Computed values

r2SCAN meta-GGA run on amorphous indium gallium zinc oxide with an atomic ratio of In:Ga:Zn = 2:1:1, In atom (neighbours O at 2.08, 2.15, 2.21, 2.21, 2.23 and 2.37 Å; nearest metal In at 3.04 Å; 2.6 Å from the defect) at interstitial H (charge +1; as a hydroxyl; nearest metals Ga at 2.5 Å, In at 2.6 Å, In at 2.6 Å, Zn at 2.8 Å and In at 2.9 Å) (remark: not checked against measurements; a learned potential made the glass; without the cell's charged background, about 0.2 eV higher per unit of positive charge; with the core hole its sign may differ) finished: initial-state ΔBE(In 1s) vs. the In mean in the defect-free film = -0.14 eV, defect-induced initial-state shift in the In 1s binding energy of the same atom = -0.48 eV
r2SCAN meta-GGA run on amorphous InGaZnO4 of low density (5.53 g/cm³), In atom (with a share of the trapped electrons; neighbours O at 2.18, 2.18, 2.22, 2.28 and 2.46 Å; nearest metal Zn at 2.89 Å; 3.85 Å from the defect) at interstitial H (charge -1; as a hydroxyl; nearest metals Ga at 2.3 Å, Zn at 2.4 Å, Zn at 2.7 Å, Ga at 2.8 Å and In at 2.9 Å) (remark: not checked against measurements; a learned potential made the glass; metals trap two of the electrons, and in HSE06 such forms are almost never as stable as charge +1; without the cell's charged background, about 0.2 eV higher per unit of positive charge; with the core hole its sign may differ) finished: initial-state ΔBE(In 1s) vs. the In mean in the defect-free film = 0.44 eV, defect-induced initial-state shift in the In 1s binding energy of the same atom = 0.64 eV
r2SCAN meta-GGA run on amorphous indium gallium zinc oxide with an atomic ratio of In:Ga:Zn = 1:1:2, In atom (bonded to 6 O; 3.42 Å from the defect) at an O vacancy holding two H (charge 0; as two H on metals; the missing O was bonded to 3 In and 1 Zn; nearest metals In at 2.1 Å, Zn at 2.3 Å, In at 2.5 Å, In at 2.6 Å and Zn at 3.4 Å) (remark: not checked against measurements; a learned potential made the glass; includes a lasting rearrangement of the glass; with the core hole its sign may differ) finished: initial-state ΔBE(In 1s) vs. the In mean in the defect-free film = -0.04 eV, defect-induced initial-state shift in the In 1s binding energy of the same atom = 0.24 eV
r2SCAN meta-GGA run on amorphous In-Ga-Zn oxide (In:Ga:Zn = 2:2:1), In atom (bonded to 5 O; 3.23 Å from the defect) at interstitial H (charge -1; as a hydroxyl; nearest metals In at 2.6 Å, In at 2.6 Å, In at 2.8 Å, Zn at 3.1 Å and In at 3.2 Å) (remark: not checked against measurements; a learned potential made the glass; metals trap two of the electrons, and in HSE06 such forms are almost never as stable as charge +1; includes a lasting rearrangement of the glass; without the cell's charged background, about 0.2 eV higher per unit of positive charge; with the core hole its sign may differ) finished: initial-state ΔBE(In 1s) vs. the In mean in the defect-free film = -0.07 eV, defect-induced initial-state shift in the In 1s binding energy of the same atom = 0.03 eV
r2SCAN meta-GGA run on amorphous indium gallium zinc oxide with an atomic ratio of In:Ga:Zn = 1:2:1, In atom (bonded to 6 O; 3.02 Å from the defect) at interstitial H (charge -1; as a hydroxyl; nearest metals Ga at 2.4 Å, In at 2.5 Å, Ga at 2.8 Å, Ga at 2.9 Å and In at 3.0 Å) (remark: not checked against measurements; a learned potential made the glass; it may ionize in a larger cell; metals trap two of the electrons, and in HSE06 such forms are almost never as stable as charge +1; includes a lasting rearrangement of the glass; without the cell's charged background, about 0.2 eV higher per unit of positive charge; with the core hole its sign may differ) finished: initial-state ΔBE(In 1s) vs. the In mean in the defect-free film = -0.17 eV, defect-induced initial-state shift in the In 1s binding energy of the same atom = -0.03 eV
r2SCAN meta-GGA run on amorphous In-Zn oxide (In:Zn = 1:1), In atom (bonded to 5 O and 1 H; to 5 O without the defect; 1.82 Å from the defect) at an O vacancy holding two H (charge 0; as two H on metals; the missing O was bonded to 4 In; nearest metals In at 2.1 Å, In at 2.2 Å, In at 2.2 Å, In at 2.3 Å and Zn at 3.5 Å) (remark: not checked against measurements; a learned potential made the glass; with the core hole its sign may differ) finished: initial-state ΔBE(In 1s) vs. the In mean in the defect-free film = 0.12 eV, defect-induced initial-state shift in the In 1s binding energy of the same atom = 0.01 eV
r2SCAN meta-GGA run on amorphous indium gallium zinc oxide with an atomic ratio of In:Ga:Zn = 10:1:1, In atom (bonded to 6 O; 3.93 Å from the defect) at an O vacancy holding one H (charge +1; as H on metal; the missing O was bonded to 3 In and 1 Zn; nearest metals In at 2.1 Å, In at 2.2 Å, Zn at 2.4 Å, In at 2.8 Å and In at 3.4 Å) (remark: not checked against measurements; a learned potential made the glass; without the cell's charged background, about 0.2 eV higher per unit of positive charge; with the core hole its sign may differ) finished: initial-state ΔBE(In 1s) vs. the In mean in the defect-free film = 0.21 eV, defect-induced initial-state shift in the In 1s binding energy of the same atom = 0.12 eV
r2SCAN meta-GGA run on amorphous form of In2O3, In atom (bonded to 6 O; 3.79 Å from the defect) at an O vacancy (charge 0; the missing O was bonded to 4 In; nearest metals In at 1.6 Å, In at 1.8 Å, In at 2.4 Å, In at 2.5 Å and In at 3.7 Å) (remark: not checked against measurements; a learned potential made the glass; with the core hole its sign may differ) finished: initial-state ΔBE(In 1s) vs. the In mean in the defect-free film = 0.05 eV, defect-induced initial-state shift in the In 1s binding energy of the same atom = 0.06 eV
r2SCAN meta-GGA run on amorphous indium gallium zinc oxide with an atomic ratio of In:Ga:Zn = 5:1:3, In atom (bonded to 5 O; to 6 O without the defect; 3.92 Å from the defect) at interstitial H (charge -1; as a hydroxyl; nearest metals Zn at 2.4 Å, In at 2.5 Å, In at 2.6 Å, In at 2.9 Å and In at 3.1 Å) (remark: not checked against measurements; a learned potential made the glass; it may ionize in a larger cell; metals trap two of the electrons, and in HSE06 such forms are almost never as stable as charge +1; includes a lasting rearrangement of the glass; without the cell's charged background, about 0.2 eV higher per unit of positive charge; with the core hole its sign may differ) finished: initial-state ΔBE(In 1s) vs. the In mean in the defect-free film = 0.25 eV, defect-induced initial-state shift in the In 1s binding energy of the same atom = -0.07 eV
r2SCAN meta-GGA run on amorphous In-Ga-Zn oxide (In:Ga:Zn = 3:2:1), In atom (bonded to 5 O; to 6 O without the defect; 2.25 Å from the defect) at an O vacancy (charge 0; the missing O was bonded to 2 In and 1 Ga; nearest metals In at 1.8 Å, In at 2.3 Å, Ga at 2.6 Å, Ga at 3.0 Å and Ga at 3.3 Å) (remark: not checked against measurements; a learned potential made the glass; it may ionize in a larger cell; with the core hole its sign may differ) finished: initial-state ΔBE(In 1s) vs. the In mean in the defect-free film = 0.40 eV, defect-induced initial-state shift in the In 1s binding energy of the same atom = 0.40 eV
r2SCAN meta-GGA run on amorphous In-Ga-Zn oxide (In:Ga:Zn = 3:1:2), In atom (bonded to 5 O; 3.02 Å from the defect) at an O vacancy holding two H (charge +2; as one H on metal and a hydroxyl; the missing O was bonded to 4 In; nearest metals In at 2.0 Å, In at 2.2 Å, In at 2.3 Å, In at 2.5 Å and Ga at 3.5 Å) (remark: not checked against measurements; a learned potential made the glass; includes a lasting rearrangement of the glass; without the cell's charged background, about 0.2 eV higher per unit of positive charge; with the core hole its sign may differ) finished: initial-state ΔBE(In 1s) vs. the In mean in the defect-free film = 0.41 eV, defect-induced initial-state shift in the In 1s binding energy of the same atom = 0.17 eV
r2SCAN meta-GGA run on amorphous indium gallium zinc oxide with an atomic ratio of In:Ga:Zn = 4:1:1, In atom (bonded to 6 O; 3.17 Å from the defect) at interstitial H (charge -1; as a hydroxyl; nearest metals Ga at 2.4 Å, In at 2.6 Å, In at 2.7 Å, In at 2.8 Å and In at 3.2 Å) (remark: not checked against measurements; a learned potential made the glass; metals trap two of the electrons, and in HSE06 such forms are almost never as stable as charge +1; includes a lasting rearrangement of the glass; without the cell's charged background, about 0.2 eV higher per unit of positive charge; with the core hole its sign may differ) finished: initial-state ΔBE(In 1s) vs. the In mean in the defect-free film = 0.42 eV, defect-induced initial-state shift in the In 1s binding energy of the same atom = 0.07 eV